Calculated properties

| Crystal | Space group | Case | Functional | Remark | Result |
|---|---|---|---|---|---|
| B2 AuZn | Pm-3m, cubic | - | MACE-MPA-0 (machine-learned potential) | without LO-TO splitting | ω_max(Γ) 125 cm-1 |
| orthorhombic MgCd2Se2Te | Cmc2_1, orthorhombic | - | DFT-PBEsol | - | heat of formation -0.70 eV/atom |
| rhombohedral MgCd2Zn2O5 | R3m, rhombohedral | - | PET-MAD-S 1.6 (machine-learned potential) | - | G_Hill 29.07 GPa; Hill-averaged Young's modulus 80.72 GPa; elastic stiffness coefficient c11 156.4 GPa; elastic stiffness coefficient c12 100.0 GPa; elastic stiffness coefficient c13 90.40 GPa; elastic stiffness coefficient c33 219.2 GPa |
| trigonal AlGeO3 | P-31m, trigonal | - | DFT-PBEsol | - | bulk modulus K 136 GPa |
| monoclinic In5PAs2Sb2 | C2/m, monoclinic | - | PET-MAD-S 1.6 (machine-learned potential) | - | softest optical mode frequency at q = 0 (negative if unstable) 33.88 cm-1 |
| wurtzite BP | P63mc | +2.25% biaxial strain in the (11-20) plane, other dimensions held | DFT (LDA) | - | softest optical mode frequency at q = 0 (negative if unstable) 216.7 cm-1 |
| hexagonal YbHgSn | P6_3mc, hexagonal | -1% biaxial strain in the (0001) plane | WC | doubtful | DOS near E_F (about ±0.2 eV) 0.654 states/eV per atom |
| monoclinic Sc2TiIr3 | P2/m, monoclinic | - | DFT (r2SCAN) | - | V/N 16.0 Å3/atom |